F12Ga3RbTl2 (space group R-3m) by r2SCAN → elastic constant (C11) 93.9 GPa, elastic constant (C12) 32.8 GPa, elastic constant (C13) 16.1 GPa, elastic constant (C33) 40.1 GPa, elastic constant (C44) 6.9 GPa, elastic constant (C14) -0.2 GPa
RuTi2Zn (space group P4/mmm) by r2SCAN → resistivity times mean free path along worst axis 23.2 ×10⁻¹⁶ Ω m²
AgAu2Zn2 (space group P4/mbm) by r2SCAN → elastic constant (C11) 141 GPa, elastic constant (C12) 103 GPa, elastic constant (C13) 108 GPa, elastic constant (C33) 170 GPa, elastic constant (C44) 47.3 GPa, elastic constant (C66) 20.4 GPa
Pb2SeTe (space group R-3m) by r²SCAN+rVV10 → hole mass (in the ab plane) 0.15 m_e, hole mass (along c) 0.14 m_e
GaMn3Pd12 (space group P4/mmm) by r2SCAN → bulk modulus 165 GPa
Tl2Dy2NpS6 (space group C2/m) by r²SCAN+rVV10 → nearest neighbours (Np–S) 2.70 Å, nearest neighbours (Dy–S) 2.73 Å, nearest neighbours (Tl–S) 3.21 Å
ClIn (space group Cmcm) by r²SCAN+rVV10 → field gradient Vzz (In) -6.66 ×10²¹ V/m², field gradient's asymmetry (In) 0.62, quadrupole coupling size (In) 124 MHz, highest NQR line (In) 20.0 MHz, field gradient Vzz (Cl) -0.91 ×10²¹ V/m², field gradient's asymmetry (Cl) 0.69
BiSnBS4 (space group P21) by r²SCAN+rVV10 → field gradient Vzz (B) 2.69 ×10²¹ V/m², field gradient's asymmetry (B) 0.03, quadrupole coupling size (B) 2.64 MHz, highest NQR line (B) 1.32 MHz
MgGa4Al (space group P-6m2) by r2SCAN → states at the Fermi level per eV per atom of its element (Ga 4s) 0.068, states at the Fermi level per eV per atom of its element (Ga 4p) 0.25, states at the Fermi level per eV per atom of its element (Al 3p) 0.15
Cu2In2SiS6 (space group Cc) by r2SCAN → shear modulus 28.1 GPa, Young's modulus 70.5 GPa, Poisson ratio 0.26, density 4.19 g/cm³, hydrostatic bulk modulus 48.0 GPa, universal anisotropy index 0.13; vs observed: Cu2In2SiS6 (monoclinic): density 4.2342 g/cm³ (X-ray density)
BCoW (space group Pnma) by r2SCAN → interband ε2 (0.5 eV) 56, interband ε2 (0.75 eV) 49, interband ε2 (1 eV) 49, interband ε2 (1.25 eV) 45, interband ε2 (1.5 eV) 44, interband ε2 (2 eV) 32
Ca2Co5B4 (space group Fmmm) by r2SCAN → mean Bader charge (Ca) 1.35 e, mean Bader charge (Co) -0.17 e, mean Bader charge (B) -0.46 e
Cu5Pd4 (space group I4/mmm) by r2SCAN → permittivity at 633 nm (ε1) -11, permittivity at 633 nm (ε2) 16
LiNb3O8 (space group C2/c) by r2SCAN → field gradient Vzz (Li) -0.034 ×10²¹ V/m², field gradient's asymmetry (Li) 0.77, quadrupole coupling size (Li) 0.032 MHz, highest NQR line (Li) 0.018 MHz
Lu(IO3)3 (space group P21/c) by r2SCAN → hole mass (at 11° from a) 6.0 m_e, hole mass (along b) 12 m_e, hole mass (at 11° from the normal to the ab plane) 16 m_e
Ca2LaPaO6 (space group R3) by r2SCAN → volume 15.7 Å³ per atom